## TlInRuH6 [P312]
PBEsol results
formation energy: 0.01 eV atom⁻¹

## GaSb [Pa-3]
MS-PBEl results
remark: doubtful: it includes the strain energy of another functional's geometry
formation energy: -0.03 eV atom⁻¹
experiment: GaSb (ZnS type, F-43m): formation enthalpy = -41.7 kJ/mol, or -0.216 eV/atom (298 K)

## ordered Cd0.5Zn0.5Al0.5In1.5O4 [R3m]
SevenNet-l3i5 (machine-learned potential) results
formation energy: -1.64 eV atom⁻¹

## ordered Ta0.75Nb0.25NO [P1]
PBEsol results
formation energy: -2.00 eV atom⁻¹

## ordered Mg0.2Cd0.8S0.6Te0.4 [I-4m2]
r²SCAN results
formation energy: -0.79 eV atom⁻¹

## ordered Cs0.5K0.5H [R3m]
mBEEF results
formation energy: -0.28 eV atom⁻¹

## BaAsF [Cmcm]
PET-MAD-S 1.6 (machine-learned potential) results
formation energy: -2.62 eV atom⁻¹

## Rb3PSe4 [I-43m]
HSE06 results
formation energy: -0.95 eV atom⁻¹

## V2PdAgS4 [P-3m1]
HSE06 results
remark: doubtful: it includes the strain energy of another functional's geometry
formation energy: -0.83 eV atom⁻¹

## Ga2B3P5 [Imm2]
PBEsol results
formation energy: -0.26 eV atom⁻¹

## Mg2PdAg [Fm-3m]
BLYP results
formation energy: -0.56 eV atom⁻¹

## Mg2Zn3Se4Te [R3m]
r²SCAN results
formation energy: -0.97 eV atom⁻¹

## YAgCuSi2 [I-4m2]
r²SCAN results
formation energy: -0.50 eV atom⁻¹

## PbZnSnS3 [P3m1]
r²SCAN results
remark: doubtful: it includes the strain energy of another functional's geometry
formation energy: -0.53 eV atom⁻¹

## PbGe3O8 [Cmmm]
vdW-DF results
remark: doubtful: it includes the strain energy of another functional's geometry
formation energy: -1.19 eV atom⁻¹

## K2I3Br [C2/m]
r²SCAN results
formation energy: -1.25 eV atom⁻¹